First-principles data

| Compound | System | Theory | Remark | Result |
|---|---|---|---|---|
| amorphous InGaZnO4 | nearest metal to an H on metal at an O vacancy holding two H (charge 0) | LAK ΔSCF on r2SCAN geometries | not checked against measurements; a learned potential made the glass; some sites include a lasting rearrangement of the glass | highest indium 3d binding-energy shift among the 8 sites occupied by indium, with that element's mean in the defect-free film taken as zero 0.24 eV; 1σ spread of the In 3d core-level binding-energy shift over 8 sites where that atom is In 0.16 eV |
| amorphous multicomponent oxide with In, Ga and Zn cations in a mole ratio of 2:1:1 | In atom (neighbours O at 2.05, 2.07, 2.19, 2.19 and 2.35 Å; nearest metal In at 3.21 Å; 2.08 Å from the defect) at an O vacancy (charge +2; the missing O was bonded to 1 In and 2 Ga; nearest metals In at 2.1 Å, Ga at 2.6 Å, Ga at 2.7 Å, Zn at 3.2 Å and In at 3.3 Å) | r2SCAN ΔSCF | not checked against measurements; a learned potential made the glass; without the cell's charged background, about 0.2 eV higher per unit of positive charge | indium 3d core-level binding energy minus its mean value in the film without defects 0.71 eV |
| amorphous multicomponent oxide with In, Ga and Zn cations in a mole ratio of 1:1:4 | In atom (neighbours O at 2.09, 2.12, 2.17, 2.19, 2.35 and 2.46 Å; nearest metal Zn at 2.97 Å; 3.96 Å from the defect) at interstitial H (charge +1; as a hydroxyl; nearest metals Zn at 2.4 Å, Ga at 2.5 Å, Zn at 2.7 Å, Zn at 2.7 Å and Zn at 2.7 Å) | HSE06 ΔSCF on r2SCAN geometries | not checked against measurements; a learned potential made the glass; includes a lasting rearrangement of the glass; without the cell's charged background, about 0.2 eV higher per unit of positive charge | indium 3d core-level binding energy minus its mean value in the film without defects 0.16 eV |
| amorphous In-Zn oxide (In:Zn = 1:1) | In atom (with a share of the trapped electrons; neighbours O at 2.10, 2.27 and 2.35 Å; H at 2.28 Å; nearest metal In at 2.92 Å; 1.86 Å from the defect) at an O vacancy holding one H (charge -1; as H on metal; the missing O was bonded to 4 In; nearest metals In at 1.9 Å, In at 2.1 Å, In at 2.3 Å, In at 2.6 Å and Zn at 3.1 Å) | HSE06 ΔSCF on r2SCAN geometries | not checked against measurements; a learned potential made the glass; it may ionize in a larger cell; metals trap two of the electrons, and in HSE06 such forms are almost never as stable as charge +1; without the cell's charged background, about 0.2 eV higher per unit of positive charge | indium 3d core-level binding energy minus its mean value in the film without defects -0.41 eV |